Computed values

According to PET-OMAD-S+D3(BJ) (machine-learned potential), CsKNaLiTe<sub>2</sub> [Pmm2, No. 25] has an E<sub>mix</sub> (ref. CsKNa<sub>2</sub>Te<sub>2</sub> and CsKLi<sub>2</sub>Te<sub>2</sub>, both P4mm) of 21.52 meV per atom.